P63/mmc Ta2AlC(0001) on P63mc GaN(0001)B, fit 3 was studied in r2SCAN+rVV10, where its closest atomic contact across the interface equals 2.32 angstrom and its dipole potential step across the interface equals 0.344 eV.
Within r2SCAN+rVV10, SrTiO$_3$(100) (Pm$\bar{3}$m) with a HfTe$_3$(001) (P2$_1$/m) overlayer is found to have a closest atomic contact across the interface of 3.22 angstrom and a dipole potential step across the interface of -0.464 eV.
Cmcm LaRh(010) on Fm-3m MgO(100) was studied in r2SCAN+rVV10, where its closest atomic contact across the interface equals 2.76 angstrom and its dipole potential step across the interface equals 0.804 eV.
Pm-3m LuPd(100) on Fm-3m LiCl(100) was studied in r2SCAN+rVV10, where its closest atomic contact across the interface equals 2.65 angstrom and its dipole potential step across the interface equals 1.33 eV.